Be₂ZnCdSe₃Te [Pmm2] by PBE -> polycrystalline shear wave velocity 2.400 km/s, Debye temperature from elastic wave velocities 280.1 K
Al₃GaN₄ [Pm3̄m], neutral missing N atom (v_N) (next to 4 Al and 2 Ga), 32-atom supercell, elemental reference states by MACE-MPA-0 (machine-learned potential) -> formation energy E_f 3.80 eV
MgCdSe₂ [R3m], (112̄0) surface plane, 8.5 Å thick film by revPBE+D3(BJ) -> calculated Eg (direct) 2.123 eV
L10 MnGa [P4/mmm] by PBE -> mean atomic volume 13.5 Å3/atom